Simulation summary

Formula, Functional, Mass density [g/cm^3], a-axis lattice constant [Å], Lattice parameter c [Å], measured
t-hafnium dioxide, DFT-PBEsol, 10.67, 3.570, 5.141, HfO2 (phase not stated): density = 10.2 g/cm³